First-principles data

Calculations on a regular O atom near the interface of Al2O3 on cation-terminated In0.5Ga0.5As(001) (1.5 Å into the amorphous Al2O3 from interface 2, the lower cation-terminated (001) face of In0.5Ga0.5As against Al2O3, total charge +1, reaction: H in a bond of the channel → H on the interface's O) with HSE06 + transition-state theory with a kT/h prefactor (remark: one path at one site in one model; the bonds that change differ from those named; the products have a lower arrangement; not checked against measurements) yield a common logarithm of the zero-point-corrected back-reaction rate in s⁻¹ at 125 °C of -6.6 and a common logarithm of the zero-point-corrected back-reaction rate in s⁻¹ at 400 °C of 1.6.